DFT results

## YAgZnGa2 (I-4m2)
r²SCAN results
reflectivity at 450 nm: 46 %
reflectivity at 550 nm: 49 %
reflectivity at 633 nm: 52 %
reflectivity at 650 nm: 53 %

## Y-Ir-Ag compound Y5IrAg4 (P4/mmm, #123)
r²SCAN results
reflectivity at 450 nm: 35 %
reflectivity at 550 nm: 39 %
reflectivity at 633 nm: 51 %
reflectivity at 650 nm: 53 %

## cobalt nickel zinc carbide Co2NiZnC (P4/mmm, #123)
r²SCAN results
reflectivity at 450 nm: 41 %
reflectivity at 550 nm: 52 %
reflectivity at 633 nm: 58 %
reflectivity at 650 nm: 59 %

## La-Ir-Zn-Al compound LaIrZnAl (R3m, #160)
r²SCAN results
reflectivity at 450 nm: 48 %
reflectivity at 550 nm: 46 %
reflectivity at 633 nm: 58 %
reflectivity at 650 nm: 59 %

## silver bismuth selenide AgBiSe3 (Cmcm, #63)
r2SCAN+rVV10 results
reflectivity at 450 nm: 46 %
reflectivity at 550 nm: 42 %
reflectivity at 633 nm: 42 %
reflectivity at 650 nm: 42 %

## ScPd14Au (P4/mmm)
r²SCAN results
reflectivity at 450 nm: 58 %
reflectivity at 550 nm: 66 %
reflectivity at 633 nm: 69 %
reflectivity at 650 nm: 69 %

## Y6Mg23Sn (Fm-3m)
r²SCAN results
reflectivity at 450 nm: 67 %
reflectivity at 550 nm: 66 %
reflectivity at 633 nm: 62 %
reflectivity at 650 nm: 61 %

## Ba-Rh-Cu compound Ba2Rh2Cu (Immm, #71)
r²SCAN results
reflectivity at 450 nm: 46 %
reflectivity at 550 nm: 48 %
reflectivity at 633 nm: 50 %
reflectivity at 650 nm: 50 %

## vanadium selenide VSe2 (P63/mmc, #194)
r2SCAN+rVV10 results
reflectivity at 450 nm: 32 %
reflectivity at 550 nm: 36 %
reflectivity at 633 nm: 42 %
reflectivity at 650 nm: 44 %

## Er-Al compound ErAl (Pbcm, #57)
r²SCAN results
reflectivity at 450 nm: 51 %
reflectivity at 550 nm: 55 %
reflectivity at 633 nm: 57 %
reflectivity at 650 nm: 58 %

## DyMoC2 (Pnma)
r²SCAN results
reflectivity at 450 nm: 48 %
reflectivity at 550 nm: 48 %
reflectivity at 633 nm: 50 %
reflectivity at 650 nm: 50 %

## nickel rhodium boride NiRh3B2 (C2/m, #12)
r²SCAN results
reflectivity at 450 nm: 48 %
reflectivity at 550 nm: 55 %
reflectivity at 633 nm: 61 %
reflectivity at 650 nm: 62 %

## ordered YAs0.5P0.5 (R-3m, #166)
r²SCAN results
reflectivity at 450 nm: 35 %
reflectivity at 550 nm: 35 %
reflectivity at 633 nm: 37 %
reflectivity at 650 nm: 37 %

## Ta-Co-Rh compound TaCoRh (P63/mmc, #194)
r²SCAN results
reflectivity at 450 nm: 54 %
reflectivity at 550 nm: 58 %
reflectivity at 633 nm: 58 %
reflectivity at 650 nm: 59 %

## Ca-In compound Ca7In10 (R-3m, #166)
r²SCAN results
reflectivity at 450 nm: 58 %
reflectivity at 550 nm: 61 %
reflectivity at 633 nm: 61 %
reflectivity at 650 nm: 61 %

## YMg2Pt4Al (R-3m)
r²SCAN results
reflectivity at 450 nm: 56 %
reflectivity at 550 nm: 64 %
reflectivity at 633 nm: 72 %
reflectivity at 650 nm: 72 %